First-principles data

The (110) surface of Au8Ga2Sb (space group C2/m) (7.5 Å film) was studied in rev-vdW-DF2 (remark: doubtful), where its density of states within about 0.2 eV of the Fermi level equals 0.268 states/eV per atom.
Within r2SCAN, the (101) surface of Sc5Au4In (space group P4/mmm, tetragonal) (slab thickness = 13.2 Å) is found to have a density of states within about 0.2 eV of the Fermi level of 0.636 states/eV per atom.
The (11-20) surface of BaLaPd2P2 (space group P-3m1, trigonal) (slab thickness = 6.3 Å) was studied in HSE06, where its density of states within about 0.2 eV of the Fermi level equals 0.460 states/eV per atom.
A (110) film of NbAu2Ag (about 8 Å thick, with Zn for the outermost Ag) was studied in r2SCAN (remark: doubtful), where its density of states within about 0.2 eV of the Fermi level equals 0.794 states/eV per atom.
Within HSE06, the (100) surface of In2GaTe2Se (space group I4mm, tetragonal) (slab thickness = 4.2 Å) is found to have a density of states within about 0.2 eV of the Fermi level of 0.381 states/eV per atom.
Within r2SCAN+D3(BJ)-ATM, the (110) surface of AuCu (space group I41/amd, tetragonal) (slab thickness = 12.0 Å) is found to have a density of states within about 0.2 eV of the Fermi level of 0.268 states/eV per atom.
A (110)-oriented slab of ScHf3Pt2 (~8 Å thick, indexed on the ordered crystal's axes, outermost Sc replaced by Ti) was studied in PBEsol, where its density of states within about 0.2 eV of the Fermi level equals 0.961 states/eV per atom, its spin polarisation near the Fermi level equals 4.78 % and its largest spin moment on one atom equals 0.688 μB.
The (100) surface of BaPt2Al2 (space group P4/nmm, tetragonal) (slab thickness = 8.9 Å) was studied in PBEsol+SOC (remark: doubtful), where its density of states within about 0.2 eV of the Fermi level equals 0.464 states/eV per atom.